r2SCAN molecular dynamics run on β-Si3N4(0001) with 6.0 Si–H bonds and 6.0 NH groups per nm², one impact of a neutral 25 eV Ar atom, incident along the surface normal, on a trajectory passing 0.10 Å from the H atom 0.6 Å above the top and 0.53 Å from the N atom 0.2 Å below the top, substrate at 0 K (remark: one trajectory, not a mean) finished: end-of-run kinetic energy of the non-escaping atoms at t = 290 fs = 3.64 eV, final ΔE_pot (t = 290 fs) = 5.16 eV, E_diss (damping into the surrounding solid, end of the 290 fs run) = 12.21 eV
r2SCAN molecular dynamics run on reconstructed a-Al2O3 surface with F, one impact of a neutral 25 eV H atom, incident along the surface normal, on a trajectory passing 1.32 Å from the F atom 0.7 Å above the top and 1.45 Å from the Al atom 0.5 Å below the top, substrate at 0 K (remark: one trajectory, not a mean; a learned potential made the glass) finished: end-of-run kinetic energy of the non-escaping atoms at t = 82 fs = 1.43 eV, final ΔE_pot (t = 82 fs) = 1.66 eV, E_diss (damping into the surrounding solid, end of the 82 fs run) = 0.11 eV
r2SCAN molecular dynamics run on amorphous SiO2 with 4.1 Si-CH3 per nm², one impact of a neutral 25 eV Ar atom, incident along the normal, on a line that passes 0.98 Å from H 1.2 Å above the top and 1.54 Å from H 1.4 Å above the top, slab at 0 K (remark: the total energy wasn't well conserved; one trajectory, not a mean; a learned potential made the glass) finished: end-of-run kinetic energy of the non-escaping atoms at t = 575 fs = 5.34 eV, final ΔE_pot (t = 575 fs) = 4.74 eV, E_diss (damping into the surrounding solid, end of the 575 fs run) = 15.84 eV